DFT results

crystal & space group & system & theory & remark & result & experiment \\
\hline
columbite calcium metaniobate & - & +0.75% equibiaxial strain in (001) & DFT-LDA & doubtful & hole mass (harmonic mean over directions) 2.157 m_e & - \\
In2Al3As4Sb & R3m & - & LAK & - & hole mass (harmonic mean over directions) 0.242 m_e & - \\
SnSi$_5$C$_6$ & Pm, no. 6 & - & DFT (PBE) & doubtful & hole mass (harmonic mean over directions) 0.561 m_e & - \\
ordered Mg₀.₅Cd₀.₅S₀.₂₅Se₀.₂₅Te₀.₅ & Pmm2, #25 & - & DFT (PBEsol) & - & hole mass (harmonic mean over directions) 0.294 m_e & - \\
aluminum trichloride & C2/m, no. 12 & -2.4% equibiaxial strain in (001) & DFT-LDA & - & hole mass (harmonic mean over directions) 1.476 m_e & - \\
Na$_2$AuClBr$_2$ & P3m1, no. 156 & - & DFT (PBE) & - & hole mass (harmonic mean over directions) 1.394 m_e & - \\
HfSnGe$_2$O$_8$ & Cmm2, no. 35 & -1.2% equibiaxial strain in (010) & mBJ & - & hole mass (harmonic mean over directions) 2.086 m_e & - \\
zircon (ZrSiO$_4$) & - & - & r2SCAN meta-GGA & - & hole mass (harmonic mean over directions) 2.394 m_e & - \\
CdMgSSe & P3m1 & - & DFT (PBE) & - & hole mass (harmonic mean over directions) 0.406 m_e & - \\
Cd$_5$MgS$_2$Se$_4$ & P3m1, no. 156 & - & r2SCAN+D3(BJ) & - & hole mass (harmonic mean over directions) 0.407 m_e & - \\
wurtzite carborundum & - & +2.4% equibiaxial strain in (10$\bar{1}$0), other strain components zero & AM05 & - & hole mass (harmonic mean over directions) 0.657 m_e; energy relative to the unstrained cell 20.66 meV/atom; mean in-plane stress, positive in tension 12.51 GPa & unstrained SiC (α, hexagonal, P63mc): hole mass = 1 m_e \\
cadmium metastannate & C2/m, no. 12 & -1.6% equibiaxial strain in (100) & DFT (PBEsol) & doubtful & hole mass (harmonic mean over directions) 1.034 m_e & - \\